Computed values

fully strained Ge0.875Sn0.125(001)-(2×1) on the Ge lattice, H-covered, in-plane strain −1.9%, reaction H* + H* → H2(g) (recombinative desorption) at the two atoms of one dimer (Ge-H and Ge-H), 2.56 nm² cell / RPBE//r²SCAN+rVV10 (remark: not checked against measurements; one random arrangement of the alloy) / ΔE_rxn (separated products) 0.70 eV / ΔE(ads. products), pre-desorption reaction energy 0.71 eV / product desorption energy -0.01 eV
amorphous Ta2O5 film surface with an areal OH density of 4.7/nm², reaction [C6H5N]H* + Hf(NMe2)4 → [C6H5N]Hf(NMe2)3* + HNMe2 (Hf(NMe2)4 = tetrakis(dimethylamido)hafnium) at a full inhibitor layer of aniline (bound by aniline + OH* → C6H6N* + H2O; 3.9 per nm²), 1.27 nm² cell / ωB97M-V//r²SCAN+rVV10 (remark: not checked against measurements; one patch of a glass that a learned potential made; the slab has a lower form) / reaction energy from the separated reactants to the separated products 0.14 eV
scission of surface-bound CHNCH2CH2N into surface-bound NCH2CH2N and CH on the Al/Ni termination of NiAl(110) / r²SCAN+rVV10//rev-vdW-DF2 (remark: not checked against measurements) / reaction energy relative to isolated adsorbed species, without coadsorbate interactions -0.23 eV
reaction Ni(CH2CCH2)(Cp)* → Ni(Cp)* + CH2CCH2* on Si-terminated NiSi2(111) / RPBE//rev-vdW-DF2 (remark: this method puts whole depositions too far uphill) / reaction energy relative to isolated adsorbed species, without coadsorbate interactions -0.64 eV
reaction Hf(N(CH3)2)(NH3)* → Hf(NH3)* + N(CH3)2* on Hf/N-terminated HfN(100) / optB88-vdW//rev-vdW-DF2 (remark: this method puts whole depositions too far uphill; the program warned about an electronic state) / reaction energy relative to isolated adsorbed species, without coadsorbate interactions 0.92 eV
the reaction CH3N(CH)CH2* → CH3NCH2* + CH* on Al-terminated RuAl(100) / optB88-vdW//rev-vdW-DF2 (remark: not checked against measurements) / reaction energy relative to isolated adsorbed species, without coadsorbate interactions 0.29 eV
the reaction CH3N* → CH2N* + H* on Mo/Si-terminated tetragonal MoSi2(110) / optB88-vdW//rev-vdW-DF2 (remark: not checked against measurements) / reaction energy relative to isolated adsorbed species, without coadsorbate interactions 0.37 eV
hydroxylated bixbyite Y2O3(111) with 3.1×10¹⁴ cm⁻² bridging OH groups, reaction OH* + EtSH → SEt* + H2O (surface group's replacement), 1.94 nm² cell / RPBE//r²SCAN+rVV10 (remark: not checked against measurements; the product isn't quite the equation's) / reaction energy from separated reactants to separated products 0.07 eV / product-complex energy relative to the separated reactants (products adsorbed, not yet desorbed) 0.05 eV / product desorption energy 0.02 eV
amorphous HfO2 film surface with an areal OH density of 6.7/nm², reaction Hf(NMe2)4 → HfC8H24N4(H)* (in which the surface's O-H bond parts, with what it took from the surface in brackets; Hf(NMe2)4 = tetrakis(dimethylamido)hafnium) at a full inhibitor layer of hexanethiol (bound by HexSH + OH* → C6H13S* + H2O; 4.2 per nm²), 1.19 nm² cell / r²SCAN+rVV10 (remark: not checked against measurements; one patch of a glass that a learned potential made; other bonds change too) / reaction energy to the adsorbed products, relative to the separated reactants -0.45 eV
AlH(CH3)* decomposition to AlH* + CH3* on an Al-terminated γ-TiAl(110) slab / rev-vdW-DF2 (remark: this method puts whole depositions too far uphill) / reaction energy relative to isolated adsorbed species, without coadsorbate interactions 0.40 eV
amorphous WO3 with 4.1 OH per nm² (a model of tungsten's native oxide), reaction Hacac → acac* + H* (by O-H scission; Hacac = acetylacetone (enol)), 1.46 nm² cell / rev-vdW-DF2//r²SCAN+rVV10 (remark: not checked against measurements; one patch of a glass that a learned potential made) / reaction energy to the adsorbed products, relative to the separated reactants -1.09 eV
amorphous SiO2 film surface with an areal OH density of 4.1/nm², reaction Mo(cht)(CO)3 → Mo(cht)(CO)2* + CO (Mo(cht)(CO)3 = tricarbonyl(cycloheptatriene)molybdenum) at a full inhibitor layer of bis(dimethylamino)dimethylsilane (bound by SiMe2(NMe2)2 + H* → SiC4H12N* + C2H7N; 2.1 per nm²), less one molecule per cell,, 1.45 nm² cell / optB88-vdW//r²SCAN+rVV10 (remark: not checked against measurements; one patch of a glass that a learned potential made; the reference layer relaxed to a lower form; the slab has a lower form) / reaction energy to the adsorbed products, relative to the separated reactants 0.61 eV
4H-SiC(0001), with one H on each top Si atom, etch step (*C)SiH3 + H(g) → *C• + SiH4(g) (H• breaking the last Si-C back bond, from the Si side; once the site has reacted with 2 H2), 0.98 nm² cell / HSE06-D3(BJ)//r²SCAN+rVV10 (remark: not checked against measurements; may include the relief of strain in an etched pit; on the hexagonally stacked one of this polytype's two terraces; other bonds change too) / reaction energy from separated reactants to separated products -1.64 eV / adsorbed product complex energy with respect to the isolated reactants -1.99 eV / desorption energy of the gas-phase product 0.35 eV
clean (001) surface of silicon with 2×1 periodicity, reaction SiHCl3(g) → SiCl3* + H* (dissociative adsorption; SiCl3 goes to the Ge atom and H to the Si atom) at neighbouring atoms of two dimers in one row (bare Si and bare Ge), 2.36 nm² cell / rev-vdW-DF2//r²SCAN+rVV10 (remark: not checked against measurements; the path was followed in a higher electronic state) / ΔE_rxn from the separated reactants to the product -1.61 eV
Ti(N(CH3)2)4 → Ti(N(CH3)2)3 + N(CH3)2 (all species adsorbed, Al3Ti(110), Al termination) / r²SCAN+rVV10//rev-vdW-DF2 (remark: this method puts whole depositions too far uphill) / reaction energy relative to isolated adsorbed species, without coadsorbate interactions -1.43 eV
the reaction CCCHCHCHO* + O* → CCCHCCHO* + OH* on Cu(111) / r²SCAN+rVV10//rev-vdW-DF2 (remark: not checked against measurements) / reaction energy relative to isolated adsorbed species, without coadsorbate interactions -0.34 eV